Simulation summary

We ran r2SCAN on Sc₁₀K₃S₁₅(001) (space group C2/m, No. 12) and found that its work function is 0.69 eV.
We ran TASK on gamma-CaP₂O₆ (space group Cc, No. 9) and found that its calculated excess of the least direct gap over the band gap in TASK is 0.11 eV.